Calculated properties

When the Na_In defect in bixbyite In2O3 (space group Ia-3) (1 × 10²⁰ cm⁻³ defects in the -2 charge state on C2 indium sites, excluding phonon scattering by free carriers) is calculated with HSE06 (partly with r2SCAN force constants) + T-matrix and Boltzmann transport (remark: the same calculation in r2SCAN missed its lab check on dopants that give free carriers; the change in the bonds probably reaches beyond the atoms calculated), the lattice thermal conductivity at 300 K (with only the defect's mass change) is 12.3 W/(m K). When W on Al's site in wurtzite AlN (space group P63mc) (charge +2, 1 unpaired electron, no free-carrier scattering, 1e20 defects/cm³, averaged over directions) is calculated with r2SCAN + T-matrix and Boltzmann transport (remark: this method missed its lab check on dopants that give free carriers; the defect's scattering is probably a little low; leaves out scattering by the defect's spin or reorientation; the force constants are rough), the lattice thermal conductivity at 300 K (free paths limited by boundaries to 20 nm) is 26.2 W/(m K), the lattice thermal conductivity at 300 K (free paths limited by boundaries to 100 nm) is 48.5 W/(m K) and the lattice thermal conductivity at 300 K (free paths limited by boundaries to 1000 nm) is 65.8 W/(m K). When the Zn_i defect in beta-Si3N4 (charge state 0, defect concentration 1×10²⁰ cm⁻³, orientational average) is calculated with HSE06 (partly with r2SCAN force constants) + T-matrix and Boltzmann transport (remark: the same calculation in r2SCAN missed its lab check; this method makes the pure crystal's conductivity far too high; rough, as an atom is too loosely held to be harmonic), the lattice thermal conductivity at 300 K (free paths limited by boundaries to 20 nm) is 20.3 W/(m K), the lattice thermal conductivity at 300 K (free paths limited by boundaries to 100 nm) is 43.8 W/(m K) and the lattice thermal conductivity at 300 K (free paths limited by boundaries to 1000 nm) is 79.4 W/(m K). We ran PBEsol (partly with r2SCAN force constants) + T-matrix and Boltzmann transport on interstitial Al in wurtzite GaN (space group P63mc) (charge +1, no free-carrier scattering, averaged over directions) (remark: the same calculation in r2SCAN missed its lab check on dopants that give free carriers; the defect's scattering is probably a little low; rough, as an atom is too loosely held to be harmonic) and found that its lattice thermal conductivity at 300 K (1e17 defects/cm³) is 223 W/(m K), its lattice thermal conductivity at 300 K (1e18 defects/cm³) is 215 W/(m K), its lattice thermal conductivity at 300 K (1e19 defects/cm³) is 175 W/(m K), its lattice thermal conductivity at 300 K (1e20 defects/cm³) is 82.0 W/(m K) and its lattice thermal conductivity at 300 K (1e21 defects/cm³) is 26.0 W/(m K). When Ir on Ge's site in zinc-blende GeSi (space group F-43m) (ordered model, neutral, 1 unpaired electron) is calculated with HSE06 (partly with r2SCAN force constants) + T-matrix and Boltzmann transport (remark: the same calculation in r2SCAN missed its lab check; leaves out scattering by the defect's spin or reorientation; from a small supercell, whose images affect the defect strongly; the real, disordered material conducts heat much less well), the lattice thermal conductivity at 300 K (1e17 defects/cm³) is 130 W/(m K), the lattice thermal conductivity at 300 K (1e18 defects/cm³) is 113 W/(m K), the lattice thermal conductivity at 300 K (1e19 defects/cm³) is 72.7 W/(m K) and the lattice thermal conductivity at 300 K (1e20 defects/cm³) is 29.2 W/(m K). We ran r2SCAN + T-matrix and Boltzmann transport on the Ag_Ga defect in ZnInGaO4 (space group R3m) (ordered supercell, charge state 0, 1E+20 defects/cc, isotropic average) (remark: this method missed its lab check; the real, disordered material conducts heat much less well) and found that its lattice thermal conductivity at 300 K (free paths limited by boundaries to 20 nm) is 4.83 W/(m K), its lattice thermal conductivity at 300 K (free paths limited by boundaries to 100 nm) is 7.96 W/(m K) and its lattice thermal conductivity at 300 K (free paths limited by boundaries to 1000 nm) is 13.1 W/(m K). When La on C's site in 4H-SiC (space group P63mc) (4H polytype, hexagonal (h) C site, charge +2, 1 unpaired electron, La relaxed off the site, no free-carrier scattering, averaged over directions) is calculated with HSE06 (partly with r2SCAN force constants) + T-matrix and Boltzmann transport (remark: the same calculation in r2SCAN missed its lab check on dopants that give free carriers; the defect's scattering is probably a little low; leaves out scattering by the defect's spin or reorientation; rough, as it's largely extrapolated to long waves; from a small supercell, whose images affect the defect strongly), the lattice thermal conductivity at 300 K (1e21 defects/cm³) is 36.0 W/(m K).